| compound | case | method | remark | result |
|---|---|---|---|---|
| oxygen vacancy with an added hydrogen atom near the interface of orthorhombic Hf0.5Zr0.5O2(100) deposited on amorphous SiO2 | 1.8 Å into the orthorhombic Hf0.5Zr0.5O2 from interface 1 | r2SCAN | one site in one model; the same calculation in HSE06 missed its lab check | transition level above valence band of orthorhombic Hf0.5Zr0.5O2 (+1/-1) 3.92 eV |
| vacant O site near the interface of orthorhombic-phase Hf0.5Zr0.5O2(100) on amorphous Al2O3 | 5.1 Å into the amorphous Al2O3 from interface 1, at a site bonded to 3 Al | TASK | one site in one model; a metastable level in HSE06; the same calculation in HSE06 missed its lab check | transition level above valence band of orthorhombic Hf0.5Zr0.5O2 (+1/0) 3.37 eV |